{"compound": "amorphous gallium-zinc oxide (1:5 Ga:Zn)", "system": "Zn atom (neighbours O at 1.96, 1.96, 2.03 and 2.14 Å; nearest metal Zn at 2.88 Å), defect-free, melt-quenched sample 7", "method": "r²SCAN ΔSCF", "remark": "not checked against measurements; a learned potential made the glass", "core-level Zn 2p binding-energy shift (relative to its element's mean in the defect-free film) [eV]": 0.16}
{"compound": "amorphous indium-zinc oxide (1:3 In:Zn)", "system": "Zn atom (neighbours O at 1.96, 2.07 and 2.09 Å; H at 1.67 Å; nearest metal Zn at 2.84 Å; 1.67 Å from the defect) at an O vacancy holding one H (charge -1; as H on metal; the missing O was bonded to 3 In and 1 Zn; nearest metals In at 1.6 Å, In at 2.0 Å, Zn at 2.3 Å, In at 2.7 Å and In at 3.6 Å)", "method": "r²SCAN ΔSCF", "remark": "not checked against measurements; a learned potential made the glass; it may ionize in a larger cell; metals trap two of the electrons, and in HSE06 such forms are almost never as stable as charge +1; without the cell's charged background, about 0.2 eV higher per unit of positive charge", "core-level Zn 2p binding-energy shift (relative to its element's mean in the defect-free film) [eV]": -0.03}
{"compound": "amorphous indium-zinc oxide (1:5 In:Zn)", "system": "Zn atom (neighbours O at 1.93, 1.96, 2.02 and 2.09 Å; nearest metal Zn at 2.74 Å), defect-free, melt-quenched sample 4", "method": "LAK ΔSCF on r²SCAN geometries", "remark": "not checked against measurements; a learned potential made the glass", "core-level Zn 2p binding-energy shift (relative to its element's mean in the defect-free film) [eV]": -0.10}
{"compound": "amorphous gallium-zinc oxide (1:2 Ga:Zn)", "system": "Zn atom (neighbours O at 1.94, 1.98 and 2.02 Å; H at 1.60 Å; nearest metal Zn at 2.65 Å; 1.6 Å from the defect) at an O vacancy holding one H (charge -1; as H on metal; the missing O was bonded to 1 Ga and 2 Zn; nearest metals Zn at 1.3 Å, Zn at 2.0 Å, Ga at 2.7 Å, Ga at 3.2 Å and Ga at 3.4 Å)", "method": "HSE06 ΔSCF on r²SCAN geometries", "remark": "not checked against measurements; a learned potential made the glass; metals trap two of the electrons, and in HSE06 such forms are almost never as stable as charge +1; without the cell's charged background, about 0.2 eV higher per unit of positive charge", "core-level Zn 2p binding-energy shift (relative to its element's mean in the defect-free film) [eV]": 0.08}